{"formula": "infinite-layer CaCuO2", "case": "+3% biaxial strain in the (100) plane, other dimensions held", "xc": "HSE06", "lowest Γ-point phonon frequency excluding acoustic modes (imaginary reported as negative) [cm^-1]": 115.8}
{"formula": "In7Zn2", "sg": "No. 162", "case": "on the lattice of In7Pb2", "xc": "r²SCAN", "lowest Γ-point phonon frequency excluding acoustic modes (imaginary reported as negative) [cm^-1]": -36.81}
{"formula": "ordered Cd0.2Hg0.8Te", "sg": "No. 119", "xc": "PET-MAD-S 1.6 (machine-learned potential)", "lowest Γ-point phonon frequency excluding acoustic modes (imaginary reported as negative) [cm^-1]": 16.70, "lattice thermal conductivity at 300 K, averaged over x, y and z [W m⁻¹ K⁻¹]": 1.149, "phonon thermal conductivity κph in the plane normal to c at 300 K [W m⁻¹ K⁻¹]": 1.207, "orientation-averaged phonon thermal conductivity at 300 K for isotopically pure material [W m⁻¹ K⁻¹]": 1.152}
{"formula": "ordered CdGe0.5Si0.5As2", "sg": "No. 82", "xc": "r²SCAN", "lowest Γ-point phonon frequency excluding acoustic modes (imaginary reported as negative) [cm^-1]": 48.77}
{"formula": "m-LaNbO4", "case": "-1.6% uniaxial strain along [001]", "xc": "r²SCAN", "lowest Γ-point phonon frequency excluding acoustic modes (imaginary reported as negative) [cm^-1]": 104.5, "average electronic part of the relative permittivity": 4.456, "directionally averaged long-wavelength refractive index": 2.111, "experiment": "unstrained LaNbO4 (fergusonite, C2/c): refractive index = 2.094 (single crystal, middle principal value)"}
{"formula": "ScZrRuIr", "sg": "F-43m", "xc": "PBEsol", "lowest Γ-point phonon frequency excluding acoustic modes (imaginary reported as negative) [cm^-1]": 163.4}
{"formula": "ordered WTiS3.5Se0.5", "sg": "No. 156", "case": "+3% biaxial strain in the (0001) plane", "xc": "rVV10", "lowest Γ-point phonon frequency excluding acoustic modes (imaginary reported as negative) [cm^-1]": 12.45}
{"formula": "Co3Si2", "sg": "No. 166", "xc": "MACE-MPA-0 (machine-learned potential)", "lowest Γ-point phonon frequency excluding acoustic modes (imaginary reported as negative) [cm^-1]": 70.67}
{"formula": "CoCuAl2", "sg": "No. 67", "xc": "PBEsol", "lowest Γ-point phonon frequency excluding acoustic modes (imaginary reported as negative) [cm^-1]": 108.9}
{"formula": "VMo2TaS8", "sg": "No. 25", "case": "+3% shear strain between [010] and [100]", "xc": "r2SCAN+D3(BJ)", "lowest Γ-point phonon frequency excluding acoustic modes (imaginary reported as negative) [cm^-1]": 25.49}
{"formula": "TiZnAl2", "sg": "No. 139", "xc": "PBEsol", "lowest Γ-point phonon frequency excluding acoustic modes (imaginary reported as negative) [cm^-1]": 111.6, "ab-plane electron-phonon resistivity at 300 K [uOhm cm]": 19.34, "phonon-limited electrical resistivity ρc at 300 K [uOhm cm]": 18.55, "total EPC strength λ": 0.356, "electronic MFP λe (T = 300 K) [nm]": 5.477}
{"formula": "BaPdZn2Al", "sg": "No. 44", "case": "at 2 GPa", "xc": "PET-MAD-S 1.6 (machine-learned potential)", "lowest Γ-point phonon frequency excluding acoustic modes (imaginary reported as negative) [cm^-1]": 48.62}
{"formula": "TaWCu2", "sg": "Pm", "xc": "HSE03", "lowest Γ-point phonon frequency excluding acoustic modes (imaginary reported as negative) [cm^-1]": 68.90}
{"formula": "Zn6TiO8", "sg": "Fm-3m", "case": "+1.5% uniaxial strain along [111]", "xc": "r²SCAN", "lowest Γ-point phonon frequency excluding acoustic modes (imaginary reported as negative) [cm^-1]": 54.01, "average electronic part of the relative permittivity": 4.718, "directionally averaged long-wavelength refractive index": 2.172, "Δn (ne − no)": 0.015}
{"formula": "Sc3As2Se", "sg": "No. 71", "xc": "PBEsol", "lowest Γ-point phonon frequency excluding acoustic modes (imaginary reported as negative) [cm^-1]": 106.6}
{"formula": "ordered Cd0.25Hg0.25Zn0.5Te", "sg": "No. 82", "xc": "HSE06", "lowest Γ-point phonon frequency excluding acoustic modes (imaginary reported as negative) [cm^-1]": 36.62}
{"formula": "Ca2Y2AgAuSe2Te4", "sg": "No. 38", "xc": "PBEsol", "lowest Γ-point phonon frequency excluding acoustic modes (imaginary reported as negative) [cm^-1]": 27.41}
{"formula": "Na2Rh", "sg": "Fm-3m", "xc": "r²SCAN", "lowest Γ-point phonon frequency excluding acoustic modes (imaginary reported as negative) [cm^-1]": 138.8}
{"formula": "ordered Cd0.75Hg0.25S0.75Te0.25", "sg": "No. 160", "xc": "Stillinger-Weber (force field)", "lowest Γ-point phonon frequency excluding acoustic modes (imaginary reported as negative) [cm^-1]": 85.61}
{"formula": "Hf2RhAu3", "sg": "No. 99", "case": "+0.5% uniaxial strain along [110]", "xc": "PBEsol", "lowest Γ-point phonon frequency excluding acoustic modes (imaginary reported as negative) [cm^-1]": 69.27}
{"formula": "K2RhO2F", "sg": "No. 164", "xc": "PET-OMat-S (machine-learned potential)", "lowest Γ-point phonon frequency excluding acoustic modes (imaginary reported as negative) [cm^-1]": 94.54, "lattice thermal conductivity at 300 K, averaged over x, y and z [W m⁻¹ K⁻¹]": 8.144, "phonon thermal conductivity κph in the plane normal to c at 300 K [W m⁻¹ K⁻¹]": 10.13, "κph ∥ c at 300 K [W m⁻¹ K⁻¹]": 4.163, "orientation-averaged phonon thermal conductivity at 300 K for isotopically pure material [W m⁻¹ K⁻¹]": 8.226}
{"formula": "Ba2LaFeO6", "sg": "No. 225", "case": "on the lattice of Ba2ScFeO6", "xc": "LC-ωPBE", "lowest Γ-point phonon frequency excluding acoustic modes (imaginary reported as negative) [cm^-1]": 33.52}
{"formula": "A-Gd2O3", "case": "-1.2% biaxial strain in the (10-10) plane", "xc": "HISS", "lowest Γ-point phonon frequency excluding acoustic modes (imaginary reported as negative) [cm^-1]": 109.6}
{"formula": "N2O", "sg": "No. 62", "case": "at 4 GPa", "xc": "rVV10", "lowest Γ-point phonon frequency excluding acoustic modes (imaginary reported as negative) [cm^-1]": 39.81}